| compound | space group | system | method | calculated largest energy gap near the Fermi level [eV] | calculated E_gap (HOMO-LUMO) [eV] |
|---|---|---|---|---|---|
| KLaTi2O6 | P4/mmm, No. 123 | substitutional N on the O site (site 3 of 3), 16.7% N substitution | DFT (LDA) | 1.075 | 0.000 |
| YSc3In2N6 | C2, No. 5 | substitutional Hg on the In site (site 1 of 2), 16.7% Hg substitution | DFT-PBEsol | 1.138 | 0.000 |